Calculated properties

| Crystal | Symmetry | Case | Functional | Remark | Result |
|---|---|---|---|---|---|
| clean Si(001)-(2×1) surface | - | band of the Si-H stretch of SiH bonded to C and two Si (one mode per cell) at the reacting site after the step Si2H6(g) → Si2H5* + H* (at the two atoms of one dimer (bare Si and bare C)), computational cell 2.4 nm² in area | rev-vdW-DF2 | the product may have lower forms | harmonic wavenumber 2077 cm-1 |
| SiO₂(101) (α-cristobalite, 4.9 single silanols/nm²) | - | band of the O-H stretch of weakly hydrogen-bonded OH bonded to Si (2 modes per cell) at the reacting site after the step O-H* + Si(nPr)Cl3 → O-SiCl3* + C3H8, computational cell 1.6 nm² in area | rev-vdW-DF2 | such values missed their lab check in r2SCAN+rVV10; the product may have lower forms | harmonic wavenumber (intensity-weighted mean) 3616 cm-1 |
| AlN(101̄0) slab with a single H adsorbed on every top-layer N and a single NH₂ on every top-layer Al | - | band of the rock of CH3 bonded to Si (mixed with the antisymmetric Si-C stretch of CH3 bonded to Si; the 3rd highest in wavenumber of 3 such; 2 modes per cell) at the reacting site after the step N-H* + SiMe3(NMe2) → N-SiMe3* + HNMe2, computational cell 0.9 nm² in area | PBEsol | the product may have lower forms | harmonic wavenumber (intensity-weighted mean) 648 cm-1 |
| zinc(II) oxide | - | H in an interstitial position next to a Zn vacancy, charge -1, Cs symmetry, local vibrational mode: the 3rd highest of 5 found about its light atoms, a bend or wag of H across its bond to O | HSE06 at r2SCAN's lattice | further local modes may be missing | harmonic wavenumber 898 cm-1 |
| HfZrO4 | Pc | vacancy of O next to interstitial H, polar orthorhombic phase, Hf and Zr in alternate (001) planes, charge -1, at a 4-fold site of O, C1 symmetry, local vibrational mode: the highest of 2 | RPBE at r2SCAN's lattice | - | harmonic wavenumber 1608 cm-1 |
| hydroxylated monoclinic HfO₂(1̄11) slab carrying 2.3 bridging and 2.3 terminal OH groups per square nanometer | - | band of the Hf-O stretch of OH bonded to Hf (mixed with the torsion of OH bonded to Hf; one mode per cell) at the reacting site before the step OH* + CF3COOH → O2CCF3* + H2O, computational cell 1.3 nm² in area | PBEsol | such values missed their lab check in r2SCAN+rVV10 | harmonic wavenumber 508 cm-1 |
| NH₂/NH₃-terminated GaN(0001) (3:1 ratio, all surface Ga atoms capped) | - | band of the rock of NH2 bonded to Ga (mixed with the wag of NH2 bonded to Ga; the 2nd highest in wavenumber of 3 such; 4 modes per cell), computational cell 1.0 nm² in area | r2SCAN+rVV10 | the slab has an unscreened polarization field | harmonic wavenumber (intensity-weighted mean) 824 cm-1; harmonic wavenumber with D in place of H 611 cm-1 |
| hydroxylated α-Al2O3(0001), with 15.3 bridging OH per nm² | - | band of the Al-O stretch of OH bonded to two Al and Hf (mixed with the motion of the slab's own bonds; Hf-O stretch of OH bonded to Hf; one mode per cell) at the reacting site after the step O-HfCl3* + H2O → O-HfCl2(OH)* + HCl (earlier: HfCl4 binds at O-H and loses Cl as HCl), 1.4 nm² cell | PBEsol | such values missed their lab check in r2SCAN+rVV10; the product may have lower forms; less sure, as it couples to atoms that were held | harmonic wavenumber 625 cm-1 |
| gaseous OsCl3⁻ | - | quintet, anion of: osmium trichloride | ωB97X-D3(BJ) | - | harmonic wavenumber (mode 1 of 6 in ascending order) 30 cm-1; harmonic wavenumber (mode 2 of 6 in ascending order) 33 cm-1; harmonic wavenumber (mode 3 of 6 in ascending order) 86 cm-1; harmonic wavenumber (mode 4 of 6 in ascending order) 302 cm-1; harmonic wavenumber (mode 5 of 6 in ascending order) 303 cm-1; harmonic wavenumber (mode 6 of 6 in ascending order) 316 cm-1 |
| indium gallium zinc oxide | P2/m | native O interstitial next to an Al-for-Ga substitution, Ga and Zn ordered in rows, charge +1, C1 but nearly Cs symmetry, local vibrational mode: the highest of 3, mainly a stretch of O-O | r2SCAN | its lab check passed, but had no case like this; a nearby empty level may soften the modes too much | harmonic wavenumber 1088 cm-1; harmonic wavenumber (¹⁸O in place of ¹⁶O at the defect's O) 1058 cm-1; harmonic wavenumber (¹⁸O in place of ¹⁶O at an O 1.34 Å from the defect's O) 1058 cm-1 |
| clean Si0.25Ge0.75(001)-2×1 | - | band of the antisymmetric deformation of GeH3 bonded to Si (2 modes per cell) at the reacting site after the step GeH4(g) → GeH3* + H* (at the two atoms of one dimer (bare Si and bare Si)), computational cell 2.5 nm² in area | PBEsol | the product may have lower forms | harmonic wavenumber (intensity-weighted mean) 841 cm-1 |
| pristine (0001) face of beta-Si₃N₄ | - | band of the rock of CH3 bonded to C (mixed with the rock of CH3 bonded to N; rock of CH2 bonded to C and N; the 2nd highest in wavenumber of 4 such; 3 modes per cell) at the reacting site after the step Hf(NEtMe)4 → Hf(NEtMe)3* + NEtMe*, computational cell 1.5 nm² in area | PBEsol | such values missed their lab check in r2SCAN+rVV10; the product may have lower forms | harmonic wavenumber (intensity-weighted mean) 1074 cm-1 |
| gaseous Ge(SH)⁻ | - | triplet, anion of: (sulfanyl)germanium | ωB97X-D3(BJ) | - | harmonic wavenumber (mode 1 of 3 in ascending order) 302 cm-1; harmonic wavenumber (mode 2 of 3 in ascending order) 568 cm-1; harmonic wavenumber (mode 3 of 3 in ascending order) 2726 cm-1 |
| otherwise hydrogen-covered germanium (110) face | - | band of the antisymmetric Si-H stretch of SiH3 bonded to Si (one mode per cell) at the reacting site after the step Si2H6(g) → Si2H5* + H* (at two bonded surface atoms (bare Ge and bare Ge)), computational cell 1.4 nm² in area | rev-vdW-DF2 | the product may have lower forms | harmonic wavenumber 2158 cm-1 |
| gaseous HfBr3 | - | name: hafnium tribromide | ωB97X-D3(BJ) | - | harmonic wavenumber (mode 1 of 6 in ascending order) 40 cm-1; harmonic wavenumber (mode 2 of 6 in ascending order) 55 cm-1; harmonic wavenumber (mode 3 of 6 in ascending order) 55 cm-1; harmonic wavenumber (mode 4 of 6 in ascending order) 233 cm-1; harmonic wavenumber (mode 5 of 6 in ascending order) 284 cm-1; harmonic wavenumber (mode 6 of 6 in ascending order) 284 cm-1 |
| zinc(II) selenide | - | H in an interstitial position next to a Se vacancy, charge +1, C2v symmetry, local vibrational mode: the highest of 3, an asymmetric Zn-H-Zn stretch | RPBE at r2SCAN's lattice | rough, as the stretch pulls hard on its neighbours | harmonic wavenumber (64-site cell, one k-point) 1176 cm-1 |
| cubic yttrium(III) oxide | Ia3̄ | H in an interstitial position, charge +1, C1 symmetry, local vibrational mode: the 2nd highest of 3, a bend or wag of H across its bond to O | PBEsol at r2SCAN's lattice | - | harmonic wavenumber 1033 cm-1 |
| 4H-carborundum | - | native C interstitial next to a B-for-Si substitution, 4H polytype, charge +1, Cs symmetry, local vibrational mode: the highest of 5, shared by the defect's B and C | RPBE at r2SCAN's lattice | - | harmonic wavenumber 1361 cm-1 |
| pristine Ru(0001) slab | - | gain peak (mostly the antisymmetric C-H stretch of CH3 bonded to N; the higher in wavenumber of 2 such) in the infrared difference spectrum (after less before, reacting groups only, field normal to the surface, 20 cm-1 line width) of the step Hf(NMe2)4 → Hf(NMe2)3* + NMe2*, computational cell 1.0 nm² in area | r2SCAN+rVV10 | such values missed their lab check in r2SCAN+rVV10; the product may have lower forms | harmonic wavenumber 3041 cm-1 |
| indium(III) phosphide | - | Si-for-In substitution next to a P-on-In antisite, charge +1, Cs symmetry, local vibrational mode: the 3rd highest of 10 found about its light atoms | RPBE at r2SCAN's lattice | the defect has a further local mode, which wasn't calculated; further local modes may be missing | harmonic wavenumber (64-site cell, one k-point) 400 cm-1 |
| Si₀.₅Ge₀.₅(100)-(2×1):H (one H bonded to each dimer atom) | - | gain peak (mostly the antisymmetric C-H stretch of CH3 bonded to Si) in the infrared difference spectrum (after less before, reacting groups only, field normal to the surface, 20 cm-1 line width) of the step Si-H* + SiMe3(NMe2) → Si-SiMe3* + HNMe2, computational cell 1.2 nm² in area | r2SCAN+rVV10 | one random arrangement of the alloy; the product may have lower forms | harmonic wavenumber 3086 cm-1 |
| monoclinic zirconium oxide | - | Ta-for-Zr substitution next to a C-for-O substitution, charge -1, at a 4-fold site of O, C1 symmetry, local vibrational mode: the only one, mainly a stretch of Ta-C | r2SCAN | its lab check passed, but had no case like this | harmonic wavenumber 886 cm-1; harmonic wavenumber (¹³C in place of ¹²C at the defect's C) 858 cm-1 |
| pristine Mo(110) slab | - | gain peak (mostly the symmetric N-H stretch of NH2 bonded to two Mo) in the infrared difference spectrum (after less before, reacting groups only, field normal to the surface, 20 cm-1 line width) of the step NH3 → NH2* + H* (NH3 dissociates at a bond to H), computational cell 1.1 nm² in area | r2SCAN+rVV10 | such values missed their lab check in r2SCAN+rVV10; the product may have lower forms | harmonic wavenumber 3415 cm-1 |